## BaCaHf2O6 (Pmc21)
r2SCAN results
energy of formation: -3.61 eV per atom